crystal & symmetry & case & method & remark & result \\
\hline
SiGe (F-43m) with Sb on 6.25% of the Ge sites (1.5×10²¹ cm⁻³) & - & ordered alloy, periodic array of neutral dopants, at the undoped r2SCAN lattice, no spin-orbit coupling & LAK on r2SCAN geometries & the same calculation in HSE06 missed its lab check & calculated Δ(E$_C$ − E$_V$) of the pristine host with the same density n of jellium-compensated electrons -0.008 eV \\
anatase TiO$_2$(101) fluorinated to 10.3 F per nm² & - & reaction Ti(hfac)4* → Ti vacancy + Ti(hfac)4(g) at a top Ti atom (originally bonded to 4 O and 2 F), A = 1.16 nm² per surface cell & RPBE//r2SCAN+rVV10 & not checked against measurements; crowded by its periodic images & energy change on desorption of the etch product -2.94 eV \\
a-SiO$_2$ with an OH site density of 4.1 sites/nm² & - & reaction W(CO)6 → W(CO)5* + CO at a full inhibitor layer of (dimethylamino)trimethylsilane (bound by SiMe3(NMe2) + H* → SiC3H9* + C2H7N; 2.8 per nm²), less one molecule per cell,, slab cell with a surface area of 1.45 nm² & ωB97M-V//r2SCAN+rVV10 & not checked against measurements; one patch of a glass that a learned potential made; the slab has a lower form & transition-state level, with the zero of energy at the separated reactants 0.89 eV; surface reaction barrier starting from the adsorbed state 1.56 eV; shift of the transition-state energy by the inhibitor, inhibited less uninhibited surface, each at its best site 0.48 eV; energy change of reaction from isolated reactants to adsorbed products 0.45 eV; ΔE$_r$ for non-interacting reactants going to non-interacting products 0.63 eV \\
the reaction CH3CH2C* → CH3CHC* + H* on Si-terminated C49-TiSi2(021) (axes a < c < b) & - & - & RPBE//rev-vdW-DF2 & - & barrier height from the adsorbed reactant to the transition state 1.23 eV \\
aqueous [Sb(OH)4(H2O)2]⁺ & - & distorted octahedral, singlet & B3LYP-D4/C-PCM with no outer waters & - & O–H bond length for the most positively charged H 0.976 Å; ZPE 271.0 kJ mol⁻¹; Sb coordination number 6 \\
CaAgBi & P6$_3$/mmc & structure optimized with r2SCAN & LAK & without dispersion, so weakly bound layers or chains may lie too far apart; its Fermi surface is small, so slight doping could change this greatly & resistivity–mean free path product for transport along a, constant-λ approximation 438 ×10⁻¹⁶ Ω m²; ρλ along the c axis at constant λ 1250 ×10⁻¹⁶ Ω m²; ρλ product (constant mean free path, from the direction-averaged conductivity) 559 ×10⁻¹⁶ Ω m² \\
wurtzite GaN & P6$_3$mc & $\mathrm{Mg_{Ga}}$, charge 0, spin 1/2, about C1 symmetry, nucleus: Ga with 4 N at 1.91 to 1.96 Å, 1.91 Å from the atom with the most spin, mean of 2 alike, the higher in isotropic coupling's size of 2 such & HSE06 & may not be the lowest state of this charge; the cell is far too small for this state; the isotropic part lacks core polarization & smallest-magnitude principal value of the ⁶⁹Ga hyperfine tensor -33.7 MHz; middle principal value of A(⁶⁹Ga) by magnitude -37.3 MHz; largest-magnitude principal value of the ⁶⁹Ga hyperfine tensor -38.6 MHz \\
aniline adsorbed on Ru(0001), with a full layer of H in fcc hollows & - & intact molecule, surface coverage 0.99 nm^-2 & r2SCAN+rVV10 & not checked against measurements & adsorption energy (negative if bound) -0.82 eV \\
pristine (100)-oriented Si$_{0.5}$Ge$_{0.5}$ surface with p(2×2)-ordered asymmetric dimers & - & recoil ejection of Si from the surface, kick 50° from the outward normal at a random open azimuth to the Si atom, which has 3 Si-Ge bonds to the surface and lies 0.88 Å below the highest atom, 1.22 nm² cell at 0 K & HSE06 on r2SCAN geometries & not checked against measurements & single-point removal energy of neutral Si with no geometry optimization 6.00 eV \\
amorphous In-Ga-Zn oxide (In:Ga:Zn = 3:1:1) & - & Zn atom (bonded to 5 O; 2.55 Å from the defect) at interstitial H (charge +1; as a hydroxyl; nearest metals Zn at 2.5 Å, In at 2.7 Å, Zn at 2.7 Å, In at 2.8 Å and Zn at 2.8 Å) & r2SCAN & such values missed their lab check; a learned potential made the glass & C_Q (e²qQ/h) of ⁶⁷Zn -11.3 MHz; electric-field-gradient (EFG) asymmetry η 0.81 \\
decomposition of chemisorbed or physisorbed CH$_3$CH$_2$CH to surface-bound CH$_3$CH$_2$C and H on N/Ti-terminated TiN(100) & - & - & harmonic transition-state theory on rev-vdW-DF2 & this method missed its lab check on barriers & base-10 logarithm of the forward reaction rate constant in s⁻¹ at 200 °C 4.0; base-10 logarithm of the forward reaction rate constant in s⁻¹ at 300 °C 5.6; base-10 logarithm of the forward reaction rate constant in s⁻¹ at 400 °C 6.7; log10(k$_{rev}$/s⁻¹) at 300 °C, per site at unit coverages 11.2 \\
Ta & Im-3m & fully relaxed (001)[100] shear deformation & r2SCAN & not checked against measurements & shear strain (engineering) at peak stress 21.9 % \\